Simulation summary

Calculations on the band of the rock of CH3 bonded to three Ru (the lower in wavenumber of 2 such; one mode per cell) at the reacting site after the step AlMe2(OiPr) → AlMe(OiPr)* + Me* on bare Ru(0001) (1.0 nm² cell) with rev-vdW-DF2 (remark: not checked against measurements; the product may have lower forms) yield a per-cell infrared absorption intensity for light polarized normal to the surface of 0.1 km/mol. With dielectric-dependent range-separated hybrid r2SCAN, we obtain for Fe_Mo with an adjacent Se vacancy in freestanding single-layer 2H-MoSe₂ (remark: such values missed their lab check) a (-/2-) level relative to the valence band maximum of 2.29 eV, a (-/2-) level's depth below the conduction band minimum of 0.15 eV and a CTL (-1/-2) w.r.t. vacuum of -3.70 eV. Calculations on a Cl atom (bonded to P, and to Rh of the surface) of intact adsorbed PCl3 on clean (111) surface of rhodium (adsorbed at an areal density of 1.01/nm²) with r2SCAN+rVV10 (remark: at best metastable, as a reacted form is lower) yield a bond distance R(Cl–P) of 2.16 angstrom, a Cl–Rh(surf) bond length of 2.49 angstrom and a z coordinate relative to the highest non-hydrogen atom of the slab without adsorbate of 2.6 angstrom. With RPBE on r2SCAN geometries, we obtain for vacancy-mediated Ir diffusion in V₂N in P3̄1m, no. 162 (at a V lattice site with a paired V vacancy, rich limits bounded by the pure elements or by spontaneously forming vacancies, no competing compounds included) (remark: the same calculation in r2SCAN missed its lab check; diffusion in real samples may be far faster) a V-rich activation energy for diffusion via equilibrium vacancies of 4.55 eV and a N-rich activation energy for diffusion via equilibrium vacancies of 3.27 eV. Calculations on P on C's site next to vanadium (V, which isn't a vacancy) on Si's site in 4H-SiC in P63mc (4H polytype, charge +1, spin 1/2, on the quasi-cubic site of C and the quasi-cubic site of Si, about Cs symmetry, nucleus: Si with 4 C at 1.86 to 1.89 Å, 3.22 Å from the atom with the most spin, mean of 2 alike) with PBEsol on HSE06 geometries yield an integrated spin magnetization in the atom's Voronoi volume of 0.006 electrons. Calculations on interstitially incorporated Ni in amorphous LaAlO₃ (ground-state site in each structural model, averaged over models) with PBEsol on r2SCAN geometries (remark: not checked against measurements; a learned potential made the glass; charge or spin leaves the guest in some cells) yield a (0/-) level relative to the valence band maximum of 3.61 eV. With PBE0-D3(BJ)//ωB97X-D3(BJ), we obtain for the gas-phase oxygen transfer Ir(C2H4)(acac) + N2O → IrO(C2H4)(acac) + N2 (acac: acetylacetonate) (remark: the same calculation in ωB97M-V missed its lab check on transition metals' reaction enthalpies; strong spin-orbit coupling is left out) a H(products) − H(reactants) at 298 K of -246.0 kJ/mol. Calculations on Nb migration by the vacancy mechanism in RuTi in Pm-3m (on Ti's site, paired with a vacancy of Ti) with DFT-r2SCAN (remark: this method missed its lab check) yield an activation energy of diffusion at a fixed vacancy concentration of 2.83 eV. Calculations on the band of the antisymmetric Hf-O stretch of O bonded to three Hf (the 3rd highest in wavenumber of 3 such; one mode per cell) at the reacting site before the step O-H* + (O)2HfCl2* → (O)3HfCl* + HCl (earlier: HfCl4 binds at O-H and loses Cl as HCl, then the grafted group loses Cl as HCl to another O-H; one surface proton had also moved) on hydroxylated m-HfO₂(001) with 7.6 bridging OH/nm² (1.1 nm² per periodic cell) with r2SCAN+rVV10 yield a mean bond distance of the stretching bonds of 1.997 angstrom and a longitudinal interatomic force constant (Cartesian IFC) of the bond of 13.6 eV/Å². Calculations on a Zn atom (with a share of the trapped electrons; neighbours O at 1.95 and 1.96 Å; nearest metal In at 2.72 Å; 1.53 Å from the defect) at an O vacancy with one H 3.5 Å away (charge -1; as H on metal; the missing O was bonded to 1 In and 3 Zn; the metals nearest to the vacant site are Zn at 1.5 Å, Zn at 2.0 Å, Zn at 2.1 Å, In at 2.1 Å and In at 3.5 Å) in non-crystalline In-Zn oxide of metal composition In:Zn = 1:3 with DFT-r2SCAN (remark: such values missed their lab check; a learned potential made the glass; it may ionize in a larger cell; metals trap two of the electrons, and in HSE06 such forms are almost never as stable as charge +1) yield a C_Q(⁶⁷Zn) of 41.2 MHz and an EFG tensor asymmetry of 0.21. Calculations on an Au atom occupying a Hf lattice site (Au_Hf) in ordered Hf₀.₅Zr₀.₅O₂ in Pc, no. 7 (total magnetization (μB): 0 for q = -1, 1 for q = -2) with DFT-r2SCAN (remark: the host also self-traps holes; such values missed their lab check) yield an emission FWHM at 0 K for hole capture in charge state -2 of 0.54 eV. Calculations on the band of the Ge-H stretch of GeH bonded to three Si (one mode per cell) at the reacting site after the step O-H* + SiMe3(NMe2) → O-SiMe3* + HNMe2 on Si₀.₅Ge₀.₅(100), with OH on each dimer's Si and H on its Ge, on alternate sides of the row (1.2 nm² per periodic cell) with rev-vdW-DF2 (remark: one random arrangement of the alloy; the product may have lower forms) yield a mean bond distance of the stretching bonds of 1.551 angstrom. Calculations on a surface Mo atom (bonded to 10 Mo, and to N of the adsorbate; 0.2 Å above the adsorbate-free surface's top heavy atom; one of 3 alike) beside intact adsorbed Ta(NtBu)(NEt2)3 on clean (110) surface of molybdenum (adsorbed at an areal density of 0.65/nm²) with PBEsol ΔSCF on r2SCAN+rVV10 geometries (remark: its lab check passed, but had no case like this) yield a Mo 3d5/2 core-level binding energy relative to E_F (calibrated against one experimental peak) of 227.82 eV and a Mo 3d5/2 binding energy shift relative to the substrate peak of -0.07 eV. Calculations on the O–vacancy complex (O_P–V_Ga) in zinc-blende GaP (charge -2, C3v symmetry, local vibrational mode: the 2nd highest of 2, in a phonon gap) with PBEsol at r2SCAN's lattice (remark: its lab check passed, but had no case like this; the cell may be too small) yield a harmonic vibrational frequency (64-site supercell, single k-point) of 273 1/cm. With HISS, we obtain for near-interfacial V_O in Si₀.₇₅Ge₀.₂₅(001)/SiO₂/HfO₂ (Si₀.₇₅Ge₀.₂₅ pseudomorphic to Si) (2.6 Å into the amorphous SiO2 from interface 1, the upper (001) face of Si0.75Ge0.25 against SiO2, total charge 0, reaction: among the atoms of Si-Si + a free H atom, a step that breaks Si-H and forms Si-Si and Si-H) (remark: one path at one site in one model; the start was held apart, and is no minimum; not checked against measurements) an IS energy w.r.t. neutral site + H atom at infinite separation of -0.37 eV. With DD-RSH-CAM, we obtain for Au on Al's site in zinc-blende AlP in F-43m a shortest Au–P bond length, q = +1 of 2.40 angstrom, an Au dopant offset from the lattice site at q = +1 of 0.13 angstrom, a shortest Au–P bond length, q = -1 of 2.42 angstrom, an Au dopant offset from the lattice site at q = -1 of 0.08 angstrom, a shortest Au–P bond length, q = -2 of 2.40 angstrom and an Au dopant offset from the lattice site at q = -2 of 0.09 angstrom.